Calculated properties

CuCoSi2, (010) thin film, around 11 Å in thickness, indices relative to the ordered structure's axes by DFT-PBEsol -> a-axis lattice constant 3.325 angstrom, b-axis length 5.180 angstrom, mean nearest-neighbour distance 2.283 angstrom, thickness excluding van der Waals radii 10.01 angstrom